{"compound": "Ni(111) with an adatom", "system": "added Ni atom (originally bonded to 3 Ni) carrying 4 CO, 1.30 nm² cell", "method": "r2SCAN+rVV10", "remark": "a state may be metastable", "Bader partial charge on the nickel atom [e]": 0.47, "total Bader charge on the ligands [e]": -1.19, "Δz of the Ni atom (positive outward) [Å]": 0.25, "shortest bond length between the Ni atom and the surface [Å]": 2.43, "no. of Ni-surface bonds left": 3}
{"compound": "the aqueous cleavage of the Si-Sb bond of SiF3-SbH2 (a cluster model of antimony-doped silicon) by HF2⁻", "system": "3 further explicit waters, etchant at 1 mol/L, associative path", "method": "LC-ωPBE-D3(BJ)/SMD//B3LYP-D4", "remark": "this method missed its lab check; the change with temperature is unreliable", "log10 k (Eyring, per bond, k in s⁻¹, 80 °C, 1 M etchant)": 6.7}
{"compound": "gas-phase protolysis MoO2(acac)2 + H2O2 → MoO2(acac)(OOH) + Hacac", "system": "Hacac: acetylacetone (enol), acac: acetylacetonate", "method": "PW6B95-D3(BJ)//ωB97X-D3(BJ)", "remark": "the same calculation in ωB97M-V missed its lab check on activation energies; the saddle lies below the separated products", "ΔH‡ (298 K, singlet path, vs. separated reactants) [kJ mol⁻¹]": 1.8}
{"compound": "reaction SiH2I2* → SiHI2* + H* on Si-terminated tetragonal MoSi2(112) precovered with 4.0 PF3 per nm²", "system": "1.24 nm² surface supercell", "method": "r2SCAN+rVV10//rev-vdW-DF2", "remark": "the same calculation in rev-vdW-DF2 missed its lab check on clean surfaces' barriers; the layer has a lower arrangement that the search missed; the surface itself rearranges; the layer rearranges into a lower form than its reference; the search may have missed a lower arrangement of the layer; only an estimate, as no saddle converged", "E_TS − E(gas-phase reactant) [eV]": 0.44}
{"compound": "bare Cu(111) surface", "system": "reaction NMe2* → MeN=CH2* + H* (ligand's decomposition on a metal; following HNMe2 → NMe2* + H), surface cell area 0.88 nm²", "method": "transition-state theory on r2SCAN+rVV10", "log₁₀ of the first-order rate constant for barrier crossing at 100 °C, in s⁻¹": 1.7, "log₁₀ of the first-order rate constant for barrier crossing at 200 °C, in s⁻¹": 4.2, "log₁₀ of the first-order rate constant for barrier crossing at 300 °C, in s⁻¹": 5.9, "log₁₀ of the first-order rate constant for barrier crossing at 400 °C, in s⁻¹": 7.0}
{"compound": "a-In–Ga–Zn–O with cation ratio In:Ga:Zn = 1:3:6", "system": "O atom (bonded to 3 Ga at 1.88 to 1.92 Å), melt-quench model no. 8, without defects", "method": "r2SCAN with semicore states", "remark": "such values missed their lab check; a learned potential made the glass", "¹⁷O quadrupole coupling C_Q (eQV_zz/h) [MHz]": 4.51}
{"compound": "Rh(acac)* → Rh* + acac* on the Rh(100) surface", "system": "acac: acetylacetonate", "method": "r2SCAN+rVV10//rev-vdW-DF2", "remark": "the same calculation in rev-vdW-DF2 missed its lab check; the barrier may be too low, as DFT didn't follow the whole path", "activation energy (E_a) relative to the adsorbed reactant state [eV]": 0.87}
{"compound": "α-cristobalite SiO2(101) with 4.9 single silanols per nm²", "system": "reaction O-H* + W(NtBu)2(NMe2)2 → O-W(NtBu)(NHtBu)(NMe2)2* (addition across a double bond), 1.63 nm² cell", "method": "HSE06-D3(BJ)//r2SCAN+rVV10 with a ωB97M-V cluster correction", "remark": "not checked against measurements", "binding energy of the reactant to the surface (negative if bound) [eV]": -1.20, "energy of reaction from isolated reactants to product [eV]": -1.61}
{"compound": "borosilicate glass with an atomic ratio B:Si = 4:15 (modeled as Si30B8O72)", "system": "one HF molecule, deepest energy well in a single cell, centered 2.7 Å from the closest atom of the undisturbed matrix, with a closest contact of 1.73 Å between H and O", "method": "r2SCAN+rVV10", "remark": "not checked against measurements; the glass is a bond-switching model", "solution energy E_sol (gas-phase reference, negative = bound) [eV]": -0.57, "solution-energy zero-point correction ΔE_ZPE [eV]": 0.07}
{"compound": "one Cs atom on free-standing monolayer h-BN with a 21.8° tilt boundary of pentagons and heptagons, with N-N bonds", "system": "where it lands from above", "method": "r2SCAN+rVV10", "remark": "this method missed its lab check", "signed height from the midplane of the layer, positive above [Å]": 3.26}
{"compound": "O vacancy filled by one H in amorphous In-Sn-Zn oxide, In:Sn:Zn atomic ratio 4:1:1", "system": "site-averaged value", "method": "HSE06 (relaxed in HSE06)", "remark": "a learned potential made the glass; not checked against measurements", "reaction energy (eV/H) for vacancy filling from gaseous H2, empty q = 0, filled q = +1, Fermi level pinned at the CBM, negative = favorable [eV]": -0.53, "reaction energy (eV/H) for vacancy filling from gaseous H2, empty q = +2, filled q = +1, Fermi level pinned at the CBM, negative = favorable [eV]": 0.12}
{"compound": "gaseous SiCl2(NEtMe)", "system": "name: dichloro(ethylmethylamido)silicon", "method": "binary-encounter-Bethe (BEB) theory on Hartree-Fock orbitals with an ωB97M-V threshold", "remark": "this method missed its lab check", "maximum total electron-impact ionization cross section [Å²]": 18.8}
{"compound": "HI adsorbate on the Si/Ti-terminated Ti5Si3(0001) facet", "method": "rev-vdW-DF2", "remark": "this method missed its lab check; the program warned about an electronic state; some starts fell apart, so it may be short-lived", "adsorption energy ΔE_ads (exothermic negative) [eV]": -0.86}
{"compound": "interstitial H near the Al2O3/Ge(001) interface", "system": "1.8 Å into the amorphous Al2O3 from interface 1, the upper (001) face of Ge against Al2O3, bonded to 1 O at charge +1, bonded to 1 O at charge -1, Fermi level at the VBM of Ge, against H2 molecules", "method": "HSE", "remark": "one site in one model; the H stays a proton, with its electrons on the stack's own atoms; not checked against measurements", "defect formation energy in charge state -1 [eV]": 0.19}
{"compound": "zinc-blende GaP", "space_group": "F-43m", "system": "Ti on Ga's site, net spin 1 μB at charge 0 and 2 μB at charge -1", "method": "DD-r2SCAN", "remark": "such values missed their lab check", "photoluminescence linewidth at 0 K for recombination of a conduction-band electron with the defect in charge state 0 [eV]": 0.13, "FWHM at 0 K of the luminescence from hole capture by a centre of charge -1 [eV]": 0.13}
{"compound": "amorphous Ta2O5 with 4.7 OH groups/nm²", "system": "surface O atom (bonded to H and Ta, and to Ta of the adsorbate; 2.2 Å below the adsorbate-free surface's top heavy atom) beside the adsorbed product of the step O-H* + Ta(NtBu)(NEt2)3 → O-Ta(NtBu)(NEt2)2* + HNEt2, surface coverage 0.79 nm⁻²", "method": "r2SCAN ΔSCF on r2SCAN+rVV10 geometries", "remark": "its lab check passed, but had no case like this; one small patch, and a learned potential made the glass; the surface is metastable, as it has a lower form; the product may have lower forms", "E_B(O 1s) (adsorbate-free surface E_vac = 0, calibrated to one experimental line) [eV]": 536.08, "O 1s BE shift from the substrate signal [eV]": 0.85, "initial-state contribution to the substrate-referenced oxygen 1s binding-energy shift [eV]": 0.06, "ΔBE_final(O 1s) vs. substrate peak [eV]": 0.79}